Within HSE06 ΔSCF on r2SCAN+rVV10 geometries, an N atom (bonded to 2 C and Zr, and to Si of the surface) of intact adsorbed Zr(NMe2)4 on Si(100)-(2×1) with the dangling bond of every dimer atom saturated by one F (surface coverage 0.85 nm⁻²) (remark: its lab check passed, but had no case like this; at best metastable, as a reacted form is lower) is found to have a N 1s BE (vs. E_vac of the adsorbate-free surface, one-point calibration to experiment) of 405.11 eV. Within PBEsol ΔSCF on r2SCAN+rVV10 geometries, an N atom (in C4H13N2OTi; bonded to 2 C and Ti, and to Ga of the surface) of the adsorbed product of the step O-Ti(NMe2)3* + H2O → O-Ti(NMe2)2(OH)* + HNMe2 (earlier: Ti(NMe2)4 binds at O-H and loses NMe2 as HNMe2) on a-InGaZnO4 functionalized with OH at 6.9 groups/nm² (surface coverage 0.86 nm⁻²) (remark: its lab check passed, but had no case like this; one small patch, and a learned potential made the glass; the surface is metastable, as it has a lower form; the product may have lower forms) is found to have a N 1s BE (vs. E_vac of the adsorbate-free surface, one-point calibration to experiment) of 403.36 eV.